Simulation summary

At the r²SCAN+rVV10 level, NaLi5Au3Sn3 (P3m1) shows a heat of formation of -0.49 eV per atom.